Simulation summary

crystal, symmetry, theory, result
Sr2Pb2CuFeO6, Pnc2, r²SCAN+U, largest spin moment within a sphere 3.86 μB; best other order less best altermagnet -2.7 meV per magnetic atom
TlCe2CuS4, Cmcm, DFT (r2SCAN), largest spin moment within a sphere 1.00 μB; best other order less best altermagnet -0.5 meV per magnetic atom
GdCmZr2O7, Imma, DFT (r2SCAN), largest spin moment within a sphere 6.85 μB; mean spin splitting in the top 1 eV of filled states 0.036 eV; mean spin splitting in the bottom 1 eV of empty states 0.016 eV; best other order less best altermagnet -0.1 meV per magnetic atom
Y2MgIrO6, R3, DFT (r2SCAN), largest spin moment within a sphere 0.47 μB
Mg2Co2Sn, P4/mbm, DFT (r2SCAN), largest spin moment within a sphere 1.51 μB; best other order less best altermagnet -58 meV per magnetic atom
CrTa2O5N, P1, r²SCAN+U, largest spin moment within a sphere 2.44 μB
K4NaCu3F12, Im-3m, DFT (r2SCAN), largest spin moment within a sphere 1.04 μB
W2Mn3Fe, P6_3/mmc, DFT (r2SCAN), largest spin moment within a sphere 2.68 μB; best other order less best altermagnet -19 meV per magnetic atom
Ba2MnTaO6, Pnma, r²SCAN+U, largest spin moment within a sphere 3.38 μB; best other order less best altermagnet -17 meV per magnetic atom
Cr2Pd9Au, P4/mmm, DFT (r2SCAN), largest spin moment within a sphere 3.33 μB
MnPd8Ge2, C2/m, DFT (r2SCAN), largest spin moment within a sphere 4.17 μB
Cs2WSCl5, I4mm, r²SCAN+U+rVV10, largest spin moment within a sphere 0.66 μB
La6MnGe2S14, P3, DFT (r2SCAN), largest spin moment within a sphere 4.33 μB
VMo2NiP4, P-3m1, DFT (r2SCAN), largest spin moment within a sphere 0.89 μB
Pb4FeSb6S14, P21/c, DFT (r2SCAN), largest spin moment within a sphere 3.37 μB; mean spin splitting in the top 1 eV of filled states 0.003 eV; mean spin splitting in the bottom 1 eV of empty states 0.014 eV; best other order less best altermagnet 0.2 meV per magnetic atom
Ti4VFe, C2/m, DFT (r2SCAN), largest spin moment within a sphere 1.50 μB